First-principles data

- cubic indium oxide, N_O-v_In, charge 0, spin 1, on the In site with 6 O at a mean 2.19 Å, about C1 symmetry, nucleus: In with 6 O at 2.12 to 2.22 Å, 4.91 Å from the atom with the most spin: DD-PBE0 on HSE06 geometries (remark: the isotropic part lacks core polarization) isotropic ¹¹⁵In hyperfine coupling a 5.09 MHz, axial ¹¹⁵In hyperfine coupling b (A∥ = a + 2b) 0.55 MHz